Computed values

| Compound | Case | Functional | Shortest distance from the molecule's N to the surface's Ru [Å] | Shortest distance from the molecule's Hf to the surface's Ru [Å] | Height of the precursor's Hf above the undisturbed layer's top heavy atom [Å] | Net Bader charge of the adsorbed molecule [e] |
|---|---|---|---|---|---|---|
| clean Ru(0001) surface | tetrakis(dimethylamido)hafnium adsorbed on a full inhibitor layer of p-toluidine (bound by toluidine → C7H8N* + ½ H2; 1.9 per nm²), less one molecule per cell,, in-plane cell area 1.57 nm² | r2SCAN+rVV10 | 2.19 | 2.98 | -0.1 | 0.05 |